* H3PO4-induced splitting of the Si–N bond in a water-solvated silicon nitride cluster (SiF3-NHSiH3), 3 further explicit waters, etchant at 1 mol/L, associative path: ωB97M-V/C-PCM//B3LYP-D4 (remark: this method missed its lab check; ωB97M-V's Si-N barriers are far below those from measured etch rates) Gibbs energy barrier at 25 °C (largest rise from the reactants or any minimum reached first) 44.0 kJ/mol, log10 of the Eyring rate per bond in s⁻¹ (25 °C, 1 mol/L of etchant) 5.1
* the aqueous cleavage of the Si-O bond of SiF3-OSi(NH2)3 (a cluster model of silicon oxynitride) by F⁻, 3 further explicit waters, etchant at 1 mol/L, an alternative to the lowest path found, associative path: ωB97M-V/C-PCM//B3LYP-D4 (remark: this method missed its lab check; rough, as a constrained structure stands in for a saddle) Gibbs energy barrier at 25 °C (largest rise from the reactants or any minimum reached first) 53.7 kJ/mol
* the aqueous cleavage of the Si-Ge bond of Si(SiH3)2(OH)-GeH3 (a cluster model of SiGe) by F⁻, 3 further explicit waters, etchant at 1 mol/L, associative path: r2SCAN-D4/SMD//B3LYP-D4 (remark: this method missed its lab check; rough, as its top isn't a saddle; a lower path may exist; ωB97M-V's barriers for Ge and SiGe are far above those from measured etch rates) Gibbs energy barrier at 25 °C (largest rise from the reactants or any minimum reached first) 62.0 kJ/mol, log10 of the Eyring rate per bond in s⁻¹ (25 °C, 1 mol/L of etchant) 1.9
* aq. H2O2 oxidation of SiH2(OH)-GeH3 (Si-Ge bond, SiGe cluster model), 3 further explicit waters, etchant at 1 mol/L, multistep oxidation: r2SCAN-D4/SMD//B3LYP-D4 (remark: this method missed its lab check; ωB97M-V's barriers for Ge and SiGe are far above those from measured etch rates) Gibbs energy barrier at 25 °C (largest rise from the reactants or any minimum reached first) 65.3 kJ/mol, log10 of the Eyring rate per bond in s⁻¹ (25 °C, 1 mol/L of etchant) 1.4
* the aqueous oxidation of the Si-Si bond of SiF-Si under the dimer of a nine-atom cage cut from Si(100) and capped with H (a cluster model of silicon) by H2O2, 3 further explicit waters, etchant at 1 mol/L, multistep oxidation: PBE0-D3(BJ)/SMD//B3LYP-D4 (remark: this method missed its lab check) Gibbs energy barrier at 25 °C (largest rise from the reactants or any minimum reached first) 70.3 kJ/mol, log10 of the Eyring rate per bond in s⁻¹ (25 °C, 1 mol/L of etchant) 0.5
* splitting of the silicon model compound Si(OH)3-SiH3 at the Si-Si bond by HF in water, 3 further explicit waters, etchant at 1 mol/L, an alternative to the lowest path found, associative path: r2SCAN-D4/SMD//B3LYP-D4 (remark: this method missed its lab check) Gibbs energy barrier at 25 °C (largest rise from the reactants or any minimum reached first) 72.9 kJ/mol
* aqueous Ge–N bond cleavage by HF and H3O⁺ in the Ge(OH)3-NH2 cluster model of an oxidized germanium nitride surface, 3 further explicit waters, etchant at 1 mol/L, its parts already together, associative path: ωB97M-V/SMD//B3LYP-D4 (remark: this method missed its lab check) Gibbs energy barrier at 25 °C (largest rise from the reactants or any minimum reached first) 53.6 kJ/mol, log10 of the Eyring rate per bond in s⁻¹ (25 °C, 1 mol/L of preassociated etchant) 3.4
* aqueous cleavage of the Si-Cl bond of Si(OSiH3)2(OH)-Cl (a cluster model of SiO2 with leftover Cl) by F⁻, 3 further explicit waters, etchant at 1 mol/L, an alternative to the lowest path found, direct path with no adduct: r2SCAN-D4/SMD//B3LYP-D4 (remark: this method missed its lab check) Gibbs energy barrier at 25 °C (largest rise from the reactants or any minimum reached first) 35.0 kJ/mol
* the aqueous oxidation of the Ga-N bond of Ga(OH)2(H2O)-NH2 (a cluster model of GaN) by H2O2, 3 further explicit waters, etchant at 1 mol/L, multistep oxidation: r2SCAN-D4/SMD//B3LYP-D4 (remark: this method missed its lab check; the metal has fewer neighbors than in many solids, so may react far more easily than its film; the metal may hold too few waters; ωB97M-V's barriers on metals are below measured ones) Gibbs energy barrier at 25 °C (largest rise from the reactants or any minimum reached first) 106.7 kJ/mol, log10 of the Eyring rate per bond in s⁻¹ (25 °C, 1 mol/L of etchant) -5.9
* aqueous cleavage of the Si-O bond of Si(OH)2(O⁻)-OSiH3 (a cluster model of SiO2 in an alkali) by H3PO4, 3 further explicit waters, etchant at 1 mol/L, associative path: PBE0-D3(BJ)/SMD//B3LYP-D4 (remark: this method missed its lab check) Gibbs energy barrier at 25 °C (largest rise from the reactants or any minimum reached first) 68.4 kJ/mol, log10 of the Eyring rate per bond in s⁻¹ (25 °C, 1 mol/L of etchant) 0.8
* aqueous-phase hydrolysis of the Si-O linkage by H3O⁺ in the Si(OH)3-OSiH3 cluster representing SiO2, 3 further explicit waters, etchant at 1 mol/L, associative path: LC-ωPBE-D3(BJ)/SMD//B3LYP-D4 (remark: this method missed its lab check; probably too high, as the hydronium must stay beside the bond) Gibbs energy barrier at 25 °C (largest rise from the reactants or any minimum reached first) 86.9 kJ/mol, log10 of the Eyring rate per bond in s⁻¹ (25 °C, 1 mol/L of etchant) -2.4
* hydrolysis of the Si-Si bond in Si(SiH3)(OH)2-SiH3 (a cluster model of silicon) in aqueous solution, 3 further explicit waters, in pure water, direct path with no adduct: ωB97M-V/SMD//B3LYP-D4 (remark: this method missed its lab check) Gibbs energy barrier at 25 °C (largest rise from the reactants or any minimum reached first) 86.9 kJ/mol, log10 of the Eyring rate per bond in s⁻¹ (25 °C, in pure water) -2.4
* In–O bond-breaking reaction of the In2O3 model cluster In(OH)2(H2O)-OIn(OH)2(H2O) with AcOH in water, 3 further explicit waters, etchant at 1 mol/L, an alternative to the lowest path found, a path on which the metal first binds the new group: PBE0-D3(BJ)/SMD//B3LYP-D4 (remark: this method missed its lab check; the metal has fewer neighbors than in many solids, so may react far more easily than its film; the metal may hold too few waters; ωB97M-V's barriers on metals are below measured ones; forms with a further bridge, which can be much lower, were left out) Gibbs energy barrier at 25 °C (largest rise from the reactants or any minimum reached first) 43.4 kJ/mol
* aqueous oxidation of the Si-Si bond of SiH3-SiH3 (a cluster model of silicon) by peracetic acid with HF, 3 further explicit waters, etchant at 1 mol/L, its parts already together, one-step oxidation: ωB97M-V/SMD//B3LYP-D4 (remark: this method missed its lab check) Gibbs energy barrier at 25 °C (largest rise from the reactants or any minimum reached first) 120.9 kJ/mol, log10 of the Eyring rate per bond in s⁻¹ (25 °C, 1 mol/L of preassociated etchant) -8.4
* aqueous reaction of water with the GeSn model cluster GeF3-SnH3 that breaks the Ge–Sn bond, 3 further explicit waters, in pure water, an alternative to the lowest path found, associative path: PBE0-D3(BJ)/SMD//B3LYP-D4 (remark: this method missed its lab check) Gibbs energy barrier at 25 °C (largest rise from the reactants or any minimum reached first) 169.3 kJ/mol
* cleavage of the Si–O bond by HF in water for the Si(OSiH3)(OH)2-OSiH3 cluster model of SiO2, 6 further explicit waters, etchant at 1 mol/L, associative path: r2SCAN-D4/SMD//B3LYP-D4 (remark: this method missed its lab check) Gibbs energy barrier at 25 °C (largest rise from the reactants or any minimum reached first) 52.1 kJ/mol, log10 of the Eyring rate per bond in s⁻¹ (25 °C, 1 mol/L of etchant) 3.7
* aqueous cleavage of the Si-N bond of Si(NH2)2F-NHSiH3 (a cluster model of silicon nitride) by H2O2 (keeping its O-O bond), 3 further explicit waters, etchant at 1 mol/L, an alternative to the lowest path found, associative path: ωB97M-V/SMD//B3LYP-D4 (remark: this method missed its lab check; a structure keeps a stray imaginary mode; ωB97M-V's Si-N barriers are far below those from measured etch rates) Gibbs energy barrier at 25 °C (largest rise from the reactants or any minimum reached first) 53.7 kJ/mol
* oxidative attack of H2O2 on the Si–Si bond of Si(OH)3–SiH3 (a cluster representing silicon) in water, 6 further explicit waters, etchant at 1 mol/L, multistep oxidation: r2SCAN-D4/SMD//B3LYP-D4 (remark: this method missed its lab check) Gibbs energy barrier at 25 °C (largest rise from the reactants or any minimum reached first) 54.6 kJ/mol, log10 of the Eyring rate per bond in s⁻¹ (25 °C, 1 mol/L of etchant) 3.2
* H3O⁺-assisted hydrolysis of the Hf–N bond of Hf(OH)3-NHHf(OH)3 (a model cluster for the oxidized hafnium nitride surface) in water, 3 further explicit waters, etchant at 1 mol/L, hydrolysis: r2SCAN-D4/SMD//B3LYP-D4 (remark: this method missed its lab check; rough, as its top isn't a saddle; the metal has fewer neighbors than in many solids, so may react far more easily than its film; the metal may hold too few waters; ωB97M-V's barriers on metals are below measured ones; forms with a further bridge, which can be much lower, were left out) Gibbs energy barrier at 25 °C (largest rise from the reactants or any minimum reached first) 53.7 kJ/mol, log10 of the Eyring rate per bond in s⁻¹ (25 °C, 1 mol/L of etchant) 3.4
* the aqueous cleavage of the Si-N bond of Si(NH2)-NH at a corner of the cage Si4(NH)6, whose other corners bear H (a cluster model of silicon nitride) by HF with H3O⁺, 3 further explicit waters, etchant at 1 mol/L, its parts already together, direct path with no adduct: PBE0-D3(BJ)/SMD//B3LYP-D4 (remark: this method missed its lab check; ωB97M-V's Si-N barriers are far below those from measured etch rates) Gibbs energy barrier at 25 °C (largest rise from the reactants or any minimum reached first) 20.0 kJ/mol, log10 of the Eyring rate per bond in s⁻¹ (25 °C, 1 mol/L of preassociated etchant) 9.3
* H3PO4-assisted hydrolysis of the Si-Br bond of Si(SiH3)3-Br (cluster model of halogen-etched Si) in water, 3 further explicit waters, etchant at 1 mol/L, associative path: ωB97M-V/SMD//B3LYP-D4 (remark: this method missed its lab check; rough, as its top isn't a saddle) Gibbs energy barrier at 25 °C (largest rise from the reactants or any minimum reached first) 37.8 kJ/mol, log10 of the Eyring rate per bond in s⁻¹ (25 °C, 1 mol/L of etchant) 6.2, log10 of the second-order Eyring rate constant per bond in L mol⁻¹ s⁻¹ (25 °C, dilute limit) 6.2
* cleavage of the Y–O bond by HF in water for the YCl2(H2O)-OY(OH)2(H2O) cluster model of Y2O3, 3 further explicit waters, etchant at 1 mol/L, a path on which the metal first binds the new group: ωB97M-V/SMD//B3LYP-D4 (remark: this method missed its lab check; the metal has fewer neighbors than in many solids, so may react far more easily than its film; the metal may hold too few waters; ωB97M-V's barriers on metals are below measured ones; forms with a further bridge, which can be much lower, were left out) Gibbs energy barrier at 25 °C (largest rise from the reactants or any minimum reached first) 46.1 kJ/mol, log10 of the Eyring rate per bond in s⁻¹ (25 °C, 1 mol/L of etchant) 4.7
* reaction of the WO3 model cluster WO2(OH)-OWO2OH with HF2⁻ and NH4⁺ in water that breaks the W–O bond, 3 further explicit waters, etchant at 1 mol/L, its parts already together, a path on which the metal first binds the new group: r2SCAN-D4/SMD//B3LYP-D4 (remark: this method missed its lab check; the metal has fewer neighbors than in many solids, so may react far more easily than its film; the metal may hold too few waters; ωB97M-V's barriers on metals are below measured ones; forms with a further bridge, which can be much lower, were left out) Gibbs energy barrier at 25 °C (largest rise from the reactants or any minimum reached first) 48.5 kJ/mol, log10 of the Eyring rate per bond in s⁻¹ (25 °C, 1 mol/L of preassociated etchant) 4.3
* Si-Si bond cleavage in Si(SiH3)2(OH)-SiH3 (a cluster model of silicon) by OH⁻ in aqueous solution, 1 further explicit water, etchant at 1 mol/L, associative path: PBE0-D3(BJ)/SMD//B3LYP-D4 (remark: this method missed its lab check; with so few waters the separated reactants lie too high, so the etchant seems too reactive) Gibbs energy barrier at 25 °C (largest rise from the reactants or any minimum reached first) 63.8 kJ/mol, log10 of the Eyring rate per bond in s⁻¹ (25 °C, 1 mol/L of etchant) 1.6
* the aqueous cleavage of the Si-Ge bond of SiH2(GeH3)-GeH3 (a cluster model of SiGe) by HF with H3O⁺, 3 further explicit waters, etchant at 1 mol/L, its parts already together, direct path with no adduct: PBE0-D3(BJ)/SMD//B3LYP-D4 (remark: this method missed its lab check; ωB97M-V's barriers for Ge and SiGe are far above those from measured etch rates) Gibbs energy barrier at 25 °C (largest rise from the reactants or any minimum reached first) 129.3 kJ/mol, log10 of the Eyring rate per bond in s⁻¹ (25 °C, 1 mol/L of preassociated etchant) -9.9
* the aqueous cleavage of the Si-O bond of Si(OH)2-O in the ring Si(OH)2O(SiH2O) (a cluster model of strained SiO2) by H3PO4, 3 further explicit waters, etchant at 1 mol/L, an alternative to the lowest path found, associative path: ωB97M-V/SMD//B3LYP-D4 (remark: this method missed its lab check) Gibbs energy barrier at 25 °C (largest rise from the reactants or any minimum reached first) 37.2 kJ/mol
* aqueous Ga-P scission with OH⁻ as the etching species (Ga(OH)2(H2O)-PH2 cluster for GaP), 1 further explicit water, etchant at 1 mol/L, hydrolysis: ωB97M-V/C-PCM//B3LYP-D4 (remark: this method missed its lab check; the metal has fewer neighbors than in many solids, so may react far more easily than its film; the metal may hold too few waters; with so few waters the separated reactants lie too high, so the etchant seems too reactive; ωB97M-V's barriers on metals are below measured ones) Gibbs energy barrier at 25 °C (largest rise from the reactants or any minimum reached first) 99.9 kJ/mol, log10 of the Eyring rate per bond in s⁻¹ (25 °C, 1 mol/L of etchant) -4.7
* water attack on the SiN_x model cluster SiH(OH)2-NHSiH3 in the aqueous phase with rupture of the Si–N bond, 3 further explicit waters, in pure water, an alternative to the lowest path found, associative path: DLPNO-CCSD(T)/CBS//B3LYP-D4 plus ωB97M-V/SMD solvation (remark: this method missed its lab check; ωB97M-V's Si-N barriers are far below those from measured etch rates) Gibbs energy barrier at 25 °C (largest rise from the reactants or any minimum reached first) 96.7 kJ/mol
* Si–Si bond cleavage by aqueous OH⁻ at the (100)-like SiH2-Si edge site of the H-terminated Si10 cage cluster, 3 further explicit waters, etchant at 1 mol/L, an alternative to the lowest path found, direct path with no adduct: ωB97M-V/SMD//B3LYP-D4 (remark: this method missed its lab check) Gibbs energy barrier at 25 °C (largest rise from the reactants or any minimum reached first) 65.8 kJ/mol
* the aqueous oxidation of the Ge-Si bond of GeH2-Si on an edge of a ten-atom cage cut from silicon and capped with H, as on a (100) face, with Si elsewhere (a cluster model of SiGe) by HO2⁻, 3 further explicit waters, etchant at 1 mol/L, multistep oxidation: ωB97M-V/SMD//B3LYP-D4 (remark: this method missed its lab check; ωB97M-V's barriers for Ge and SiGe are far above those from measured etch rates) Gibbs energy barrier at 25 °C (largest rise from the reactants or any minimum reached first) 56.4 kJ/mol, log10 of the Eyring rate per bond in s⁻¹ (25 °C, 1 mol/L of etchant) 2.9, log10 of the second-order Eyring rate constant per bond in L mol⁻¹ s⁻¹ (25 °C, dilute limit) 2.9
* aqueous cleavage of the Si-O bond of Si(OH)2-O in the ring Si(OH)2O(Si(OH)2O) (a cluster model of strained SiO2) by acid hydrolysis with H3O⁺, 3 further explicit waters, etchant at 1 mol/L, associative path: LC-ωPBE-D3(BJ)/SMD//B3LYP-D4 (remark: this method missed its lab check; the vibrations don't confirm a saddle; probably too high, as the hydronium must stay beside the bond) Gibbs energy barrier at 25 °C (largest rise from the reactants or any minimum reached first) 44.3 kJ/mol, log10 of the Eyring rate per bond in s⁻¹ (25 °C, 1 mol/L of etchant) 5.0
* Ge–Si bond oxidation in GeH3-SiH3 (SiGe model cluster) by aqueous HO2⁻, 3 further explicit waters, etchant at 1 mol/L, multistep oxidation: ωB97M-V/C-PCM//B3LYP-D4 (remark: this method missed its lab check; ωB97M-V's barriers for Ge and SiGe are far above those from measured etch rates) Gibbs energy barrier at 25 °C (largest rise from the reactants or any minimum reached first) 35.1 kJ/mol, log10 of the Eyring rate per bond in s⁻¹ (25 °C, 1 mol/L of etchant) 6.7